compound	symmetry	method	result
TiV3W2	P-3m1	DFT-r2SCAN	mean interband ε2 from 800 to 2500 nm 52
K3La3HfTe8	R-3m	r²SCAN+rVV10	nearest neighbours (Hf–Te) 2.94 Å; nearest neighbours (La–Te) 3.21 Å; nearest neighbours (K–Te) 3.48 Å
K2CdZrO4	P2/m	r²SCAN shifted to the HSE06 gap	refractive index at 589 nm (nearly perpendicular to the ab plane) 1.86; refractive index at 589 nm (along b) 1.97; refractive index at 589 nm (at 10° from a) 1.99
TlBa2PuF8	I-4m2	DFT-r2SCAN	volume 18.8 Å³ per atom